Computed values

According to r²SCAN, the 14 O atoms (those within 4 Å of the defect) at an O vacancy holding two H (charge 0; as two H on metals; the missing O was bonded to 1 In, 1 Ga and 1 Zn; nearest metals Ga at 1.7 Å, Zn at 1.8 Å, In at 2.7 Å, Zn at 2.8 Å and In at 3.5 Å) in amorphous InGaZnO4 of low density (5.24 g/cm³) (remark: not checked against measurements; a learned potential made the glass) has an average initial-state O 1s BE shift vs. the same atoms in the defect-free cell of -0.01 eV.